Calculated properties

crystal, symmetry, theory, result
HfNi2Si2, I4/mmm, r²SCAN, mass per unit volume 8.76 g/cm³; energy relative to the most stable decomposition products -8 meV/atom; cohesive energy of the solid 5.78 eV per atom; density of states at the Fermi energy 0.47 per eV per atom
Li2PdC3, P-3m1, r²SCAN, total magnetic moment per atom 0.00 Bohr magnetons per atom